Calculated properties

r²SCAN run on Ni21In2P6 (space group Fm-3m) finished: shear elastic modulus = 61 GPa, Young's modulus = 166 GPa
r²SCAN run on Ga10Si2O19 (space group Cmc21) finished: shear elastic modulus = 60 GPa, Young's modulus = 156 GPa
r2SCAN+rVV10 run on PbCdS2 (space group Fd-3m) finished: shear elastic modulus = 29 GPa, Young's modulus = 76 GPa
r²SCAN run on Ba2La5As3S4 (space group I4/mmm) finished: shear elastic modulus = 37 GPa, Young's modulus = 93 GPa